First-principles data

[LDA] Ti5Ir [P4/mmm] (remark: doubtful: it includes the strain energy of another functional's geometry): energy per atom referenced to the C2/m structure = 43.54 meV/atom
[PBEsol] MnFeGe [Pmmn]: d_max from Fe to its first coordination shell = 2.699 Å